DFT results

| Formula | Symmetry | Case | Functional | Remark | Result |
|---|---|---|---|---|---|
| V3CrMn | Cmcm | - | LDA | doubtful: it includes the strain energy of another functional's geometry | heat of formation -0.18 eV atom⁻¹ |
| ScAl₂Si | I-4m2 | (100) facet, 3.9 Å slab | r2SCAN+D3(BJ) | - | mean density of states in a window of roughly ±0.2 eV centred on E_F 0.667 states/eV per atom |
| Pd4NiCuSn2 | Pmmm | - | r2SCAN | - | length of lattice vector a 3.894 Å; b-axis lattice constant 4.029 Å; length of lattice vector c 7.704 Å |
| Ag₂FeSiS₄ | Pc | neutral missing S atom (v_S) (site 3 of 4), 32-atom supercell | r2SCAN | - | mean density of states in a window of roughly ±0.4 eV centred on E_F 0.149 states/eV per atom; spin polarization near E_F -98.45 %; total magnetic moment per cell 16 Bohr magnetons; max. atomic spin moment m_s 3.367 Bohr magnetons |